Simulation summary

When the SiH<sub>2</sub>(CH<sub>3</sub>)<sub>2</sub> adsorbate on Cu(111) is calculated with rev-vdW-DF2, the minimum bond length from adsorbed-species silicon to surface copper is 2.52 Å, the minimum bond length from adsorbed-species hydrogen to surface copper is 1.64 Å, the internal C-Si bond length of the adsorbate is 1.88 Å and the internal Si-H bond length of the adsorbate is 1.63 Å.